Hg₂Zn₅S₇ (I-4m2), biaxially strained by -2% in the (001) plane; HSE06; electron band mass 0.21 m_0
NaSrHgBi (F-43m); HSE06; electron band mass 0.17 m_0
KAlTe₂ (P4₂/m); r2SCAN; electron band mass 0.72 m_0
PdTe₂Br₆ (P-1); LDA; electron band mass 0.77 m_0
CH₄N₂Te (P2₁2₁2); HSE12s+SOC; electron band mass 1.39 m_0
α-V₂O₅ (Pmmn), sheared by +4.5% between the [001] and [010] axes; r2SCAN; electron band mass 2.77 m_0
Ba₂CdZnO₂S₂ (P3m1); r2SCAN+rVV10; electron band mass 0.27 m_0
Sb₇PS₁₂ (Pm); rev-vdW-DF2; electron band mass 0.46 m_0
PbHgSe₂ (P3m1); r2SCAN; electron band mass 0.15 m_0
Ca₂NbN₃ (C2/c), biaxially strained by -2% in the (010) plane; PBEsol; electron band mass 0.93 m_0
C₅H₄N₂O₃Se₂ (P-1), lattice fixed to that of C₅H₄N₂O₃S₂; r2SCAN+D3(BJ); electron band mass 2.24 m_0
SiO₂ (P1), +1% strain applied along the [100] axis; r2SCAN; electron band mass 0.58 m_0 [lab value: SiO2 (amorphous): electron mass 0.5 m_e (film, tunnelling effective mass, thermally grown thin oxide, Fowler-Nordheim tunnelling)]
C₉H₅N (P-1); r2SCAN+D3(BJ) (remark: doubtful); electron band mass 2.09 m_0
Mg₂CdBr₆ (C2/m); r2SCAN+rVV10; electron band mass 0.40 m_0
MgB₄ (Pnma), biaxially strained by +1.2% in the (001) plane; MS-PBEl; electron band mass 0.45 m_0
Cs₂NiF₆ (Fm-3m); vdW-DF; electron band mass 7.37 m_0
Sr2BiTaO6 (C2/m); PBEsol; electron band mass 0.48 m_0
PbGeAl2F10 (C2); PBEsol+D3(BJ); electron band mass 1.61 m_0
TiZr2S5Se (Cm); r2SCAN+rVV10 (remark: doubtful); electron band mass 0.67 m_0
LaSO (Cmce), biaxially strained by -2.4% in the (010) plane; PBEsol; electron band mass 0.64 m_0
YClAt₂ (R3m); TASK; electron band mass 0.95 m_0
KTaSe₂ (P6₃/mmc); SG4; electron band mass 0.65 m_0
C18H12F4 (P-1); GLLB-SC (remark: doubtful); electron band mass 1.15 m_0
Zn₃SSeTe (Imm2); PBEsol; electron band mass 0.11 m_0
C₄H₂₄Cl₂N₈NiO₈Se₄ (P-1), lattice fixed to that of C₄H₂₄Cl₂N₈NiO₈S₄; HSE06; electron band mass 0.99 m_0
parawollastonite-type CdSiO₃, -2% strain applied along the [010] axis; PBEsol; electron band mass 0.37 m_0
Al₃N₂As (Cmc2₁), +2.25% (001) biaxial strain, out-of-plane dimension fixed; PBEsol; electron band mass 0.33 m_0
KAg₂PCl₆ (R3), biaxially strained by +1% in the (0001) plane; r2SCAN; electron band mass 1.71 m_0
C16H12N2O8PtS4 (P-1), at 6 GPa; rVV10; electron band mass 1.07 m_0
Sr2NH (Fd-3m); r2SCAN+D3(BJ); electron band mass 0.72 m_0
MgScNO (Pbcm), at 1.5 GPa; LAK; electron band mass 0.70 m_0
SrPbH₂O₂ClBr (P3m1), -0.8% strain applied along the [11-20] axis; GLLB-SC; electron band mass 0.61 m_0